DFT results

Within r2SCAN+rVV10, rhombohedral Cu$_{3}$FeCl$_{6}$ (space group R-3) is found to have a volume of 18.9 Å³/atom. CsMnCl4 (space group P4/mmm) was studied in r2SCAN+U, where its theoretical density equals 3.01 g/cm^3, its signed distance to the hull of all other phases (positive above) equals 83 meV/atom and its density of states at the Fermi energy equals 0.11 per eV per atom. trigonal BeTiN$_{2}$ (space group P3m1) (start: r²SCAN) was studied in G0W0 from r2SCAN, where its lowest direct r2SCAN+G0W0 bandgap equals 3.03 eV and its E$_{g}$,dir − E$_{g}$ (G0W0 on r2SCAN) equals 0.76 eV. Within DFT-HSE06, monoclinic Na$_{5}$Sm$_{2}$NbO$_{8}$ (space group P2/m) (remark: 4f levels left out) is found to have a calculated direct gap E$_{g}$^dir of 5.36 eV. Within DFT-r2SCAN, orthorhombic BaCuSi$_{2}$O$_{6}$ (space group Fmmm) is found to have a theoretical density of 3.80 g/cm^3, a signed distance to the hull of all other phases (positive above) of 134 meV/atom and a cohesive energy (E$_{coh}$) of 5.79 eV/atom. monoclinic CaMn$_{4}$O$_{8}$ (space group Cm) was studied in r2SCAN+U, where its maximum magnetic moment on an individual atom equals 4.15 Bohr magnetons and its volume magnetization μ$_{0M}$ equals 1.13 T. Within r2SCAN+rVV10, monoclinic La$_{2}$PdSe$_{4}$ (space group P2$_{1}$/c) is found to have a magnetic moment per atom of 0.00 μB per atom. CuHg2AsS4 (space group Cm) was studied in r2SCAN+rVV10, where its ΔE$_{f}$ equals -0.20 eV/atom. orthorhombic Sr(OH)$_{2}$ (space group Cmc2$_{1}$) was studied in r2SCAN+rVV10, where its magnetic moment per atom equals 0.00 μB per atom. Cs4Fe3I5O24 (space group P2) was studied in r2SCAN+U, where its volume equals 14.9 Å³/atom. monoclinic Rb$_{4}$Cu$_{2}$Fe$_{4}$O$_{9}$ (space group C2) was studied in DFT-r2SCAN, where its ΔE$_{f}$ equals -1.54 eV/atom. Within r2SCAN+U, K2CuFeF6 (space group Fm-3m) is found to have a magnetic moment per atom of 0.00 μB per atom. In experiments on PtTe2 (P-3m1), the formation enthalpy is -14 kcal/mol, or -0.202 eV/atom (298 K). Within DFT-PBE, moncheite (PtTe$_{2}$) is found to have a ΔE$_{f}$ of -0.39 eV/atom. HgCdS2 (space group P-4m2) was studied in HSE06 with spin-orbit coupling, where its calculated energy gap equals 1.18 eV. Within r2SCANh, monoclinic HfTi$_{2}$O$_{6}$ (space group C2/m) is found to have a volume of 11.8 Å³/atom. monoclinic MnP$_{4}$ (space group C2/c) was studied in r2SCAN+rVV10 (remark: the magnetic order is undecided), where its maximum magnetic moment on an individual atom equals 1.20 Bohr magnetons, its volume magnetization μ$_{0M}$ equals 0.00 T, its abs(P(E$_{F}$)) equals 0.0 % and its energy change from FM to the most stable non-FM ordering equals -3 meV per magnetic atom. Within DFT-r2SCAN, orthorhombic Pt$_{2}$NiGe (space group Fmmm) is found to have a shear modulus of 62 GPa and a Young's modulus E of 170 GPa. Within DFT-r2SCAN, tetragonal ThNi$_{4}$Be$_{5}$Si$_{4}$ (space group I4/mcm) is found to have a ΔE$_{f}$ of -0.49 eV/atom. Within rev-vdW-DF2, orthorhombic Na$_{2}$ZrS$_{3}$ (space group Imm2) is found to have a volume of 20.8 Å³/atom. Within DFT-PBE, WMo4B3 (space group I4/mcm) is found to have a magnetic moment per atom of 0.00 μB per atom. Within DFT-r2SCAN, Rb2PdAs2 (space group Cmcm) is found to have a ΔE$_{f}$ of -0.61 eV/atom. Measurements on Sr2TiO4 (I4/mmm) find a density of 4.7 g/cm³. Within DFT-HSE06, Ruddlesden-Popper Sr2TiO4 (space group I4/mmm) is found to have a calculated direct gap E$_{g}$^dir of 3.76 eV, a theoretical density of 5.04 g/cm^3 and a signed distance to the hull of all other phases (positive above) of -11 meV/atom. rhombohedral YMo$_{3}$O$_{6}$ (space group R3) (transition: Curie) was studied in r2SCAN+U fit to orders, Monte Carlo, where its T$_{C}$ (energy-mapping method) equals 183 K. triclinic La$_{2}$CrReO$_{8}$ (space group P-1) was studied in DFT-r2SCAN, where its maximum magnetic moment on an individual atom equals 2.24 Bohr magnetons, its volume magnetization μ$_{0M}$ equals 0.00 T and its energy change from FM to the most stable non-FM ordering equals -26.4 meV per magnetic atom.